Simulation summary

compound, space group, system, method, lowest optical phonon frequency at Γ (imaginary shown as negative) [cm⁻¹]
Al3Ti4, P6/mmm, +3% shear strain between [1-100] and [0001], HISS, 153.5
AgCu4La, F-43m, -, HSE, 91.50
Cu4LiTi, F-43m, on the lattice of LiZrCu4, r²SCAN, 90.86
CdS3TeZn3, P3m1, -, GGA-PBEsol, 37.32
Ga6SSe5, P3m1, +0.8% uniaxial strain along [1-100], PET-OMAD-S+D3(BJ) (machine-learned potential), 20.36
CaC2-type BaO2, -, +1.5% shear strain between [001] and [110], r²SCAN, 169.3
GaHfNi6, P4/mmm, -, PET-OMat-S (machine-learned potential), 121.9
TiSnTe4, P3m1, -0.75% biaxial strain in the (0001) plane, rVV10, 15.00
OSn, Pmn2_1, -2% biaxial strain in the (001) plane, r²SCAN+rVV10, 101.4
SeTi2, P6_3/mmc, "-3.6% biaxial strain in the (0001) plane, other dimensions held", r²SCAN, 102.3
ThSi2-type Si2Y, I4_1/amd, -, PET-OMat-S (machine-learned potential), 96.64
Cs2RbMg3H9, R-3m, "-3% uniaxial strain along [11-20], other dimensions held", r²SCAN, 58.69
BiK2Na, P6_3/mmc, -2% biaxial strain in the (0001) plane, HSE, 32.86
CuSe2W, P6_3mc, -, PET-OMat-S (machine-learned potential), 32.20
MgZrIrCo, F-43m, +1.5% biaxial strain in the (110) plane, HSE, 175.4
PtPbPO6, P312, on the lattice of PtPbAsO6, GGA-PBEsol, 85.05